Calculated properties

LaCu2SiAs in I4mm; r2SCAN; D_calc: 6.921 g/cm3; mean NN distance: 2.544 Å; lattice parameter a: 4.214 Å; unit-cell edge length c: 9.968 Å; mean distance between the copper site and the 4 closest atoms: 2.462 Å
Ce2N2Te in P-3m1; r2SCAN; minimum optical phonon frequency ω_min at the Γ point (imaginary modes negative): 97.54 1/cm
Y4As3Sb in Cmmm; r²SCAN+SOC; mean atomic volume: 26.0 Å3/atom
BaCa2O3 in Immm; LDA; θD^el: 459.2 K
HgZnSSe in R3m, -1.5% biaxial strain in the (0001) plane, other dimensions held; HSE06; calculated band gap Eg: 0.67 eV
YScGeO5 in C2/c; rVV10 (remark: doubtful: it includes the strain energy of another functional's geometry); formation energy: -2.99 eV/atom
HfWSi2C4 in P3m1; r2SCAN; minimum optical phonon frequency ω_min at the Γ point (imaginary modes negative): 59.49 1/cm
Sn4TiS4Se6 in P3m1; PBEsol+DMFT; maximum dynamically screened moment of a d shell in the paramagnetic state: 0.041 Bohr magnetons; largest instantaneous d-shell moment m_inst: 1.426 Bohr magnetons